Simulation summary

| compound | case | theory | remark | stable charge with the Fermi level at the VBM of GaN [e] | stable charge with the Fermi level at the CBM of GaN [e] |
|---|---|---|---|---|---|
| Ga dangling bond with three N back-bonds and added NH₂ near the SiO₂ interface on the polar faces of GaN | distance from interface 1 0.7 Å, within GaN, (0001) Ga-face in contact with SiO₂ | HSE06 | one site in one model; shallow levels aren't counted; a lower structure may be missing; the passivant also bonds to other atoms; its depth differs with its charge | 2 | 0.00 |